| Crystal | System | Functional | Remark | Quadrupole coupling C_Q of ¹⁷O [MHz] | Field-gradient asymmetry η |
|---|---|---|---|---|---|
| low-density amorphous structure of InGaZnO$_{4}$ at 5.24 grams per cubic centimetre | O atom (bonded to 2 In, 1 Ga and 1 Zn; 3.39 Å from the defect) at interstitial H (charge +1; as a hydroxyl; nearest metals Zn at 2.4 Å, In at 2.6 Å, In at 2.9 Å, In at 3.1 Å and Ga at 3.2 Å) | r2SCAN | such values missed their lab check; a learned potential made the glass | -3.48 | 0.34 |